Computed values

The (100) surface of Sb2OS2 in Cmc21 (3.9 Å film) was studied in HISS+SOC (remark: doubtful: the cells may differ in a second way, such as a distortion that only some of them made, so their differences needn't come from the stated change), where its ionisation energy equals 6.28 eV.

Within TASK, the (100) Cs2TeCl4Br2 surface in I4/mmm (11.3 Å film) is found to have an ionisation energy of 6.52 eV.

Within hybrid DFT (HSE06), the (11-20) GaPbIO6 surface in P312 (10.3 Å film) is found to have an ionisation energy of 8.07 eV.

Within PBEsol+D3(BJ), the (010) surface of Ga2PSb in Cm (4.1 Å film) is found to have an ionisation energy of 5.07 eV.

Within N12-SX, the (100) Rb2CuAuCl6 surface in I4/mmm (14.0 Å film) is found to have an ionisation energy of 6.34 eV.

the (110) SnTe2 surface in Pa-3 (10.6 Å film) was studied in DFT (PBEsol), where its ionisation energy equals 4.22 eV.

Within BLYP, a neutral oxygen vacancy (site 1 of 3) in a sheet of As2O3 (20-atom cell) is found to have an ionisation energy of 5.05 eV.

A sheet of PtSSe in Cm (1 layer) was studied in optB88-vdW (remark: doubtful), where its ionisation energy equals 5.78 eV.

Within DFT (r2SCAN), the (010) PbSnS2 surface in C2/m (12.3 Å film) (remark: doubtful: the cells may differ in a second way, such as a distortion that only some of them made, so their differences needn't come from the stated change) is found to have an ionisation energy of 4.55 eV.

Within mTASK, the (11-20) surface of Mg2STe in R3m (12.8 Å film) is found to have an ionisation energy of 5.88 eV.

Within DFT (LDA), the (010) surface of InAl4P2As3 in Cm (8.0 Å film) is found to have an ionisation energy of 5.57 eV.

The (010) surface of Fe2Nb2O7 in C2/m (8.1 Å film) was studied in hybrid DFT (HSE06) (remark: doubtful: this k-mesh is coarse for a metal), where its ionisation energy equals 6.26 eV.

Within DFT (PBEsol), a (010) film of Tl2Se5 (about 12 Å thick) is found to have an ionisation energy of 4.67 eV.

Within optB88-vdW, the (010) alpha-Rb2Te surface in Pnma (8.2 Å film) is found to have an ionisation energy of 3.45 eV. Experiment gives Rb2Te (phase not stated) an ionisation energy of 3.7 eV (photoemission threshold).

Within optPBE-vdW, the (001) ordered NaBr0.2I0.8 surface in I4/mmm (15.8 Å film) is found to have an ionisation energy of 6.17 eV.

A sheet of AlPS4 in C2/m (3 layers) was studied in DFT (LDA), where its ionisation energy equals 6.28 eV.

The (010) surface of Bi2SSe2 in Pnma (8.1 Å film) was studied in r2SCAN+D3(BJ)-ATM, where its ionisation energy equals 5.80 eV.

Within r2SCAN+SOC, the (11-20) MgHfAs2 surface in R3m (5.7 Å film) is found to have an ionisation energy of 4.59 eV.

Within mBEEF, the (110) surface of SiSn in Pnnm (9.8 Å film, hydrogen-capped) is found to have an ionisation energy of 5.23 eV.

The (110) surface of Al2SiSe in I-42d (4.0 Å film) was studied in DFT (LDA), where its ionisation energy equals 5.41 eV.

A sulfur atom occupying a tellurium lattice site in a sheet of Zr3Se4Te2 (10% S) was studied in hybrid DFT (HSE06), where its ionisation energy equals 5.49 eV.

A (010) film of KLi2Sb (about 14 Å thick (on the ordered crystal's own axes), with In for the outermost Li) was studied in hybrid DFT (HSE06), where its ionisation energy equals 4.19 eV.

the (100) Al2S3 surface in C2/m (14.9 Å film) was studied in LAK, where its ionisation energy equals 6.59 eV.

Within BEEF-vdW, the (010) BaAu2VSe4 surface in I222 (7.8 Å film) is found to have an ionisation energy of 5.14 eV.